Formula  Space group  Functional  Minimum site-exchange energy of two unlike atoms [eV]
strontium gallium nitride (SrGaN)  P4/nmm, no. 129  r2SCAN  2.83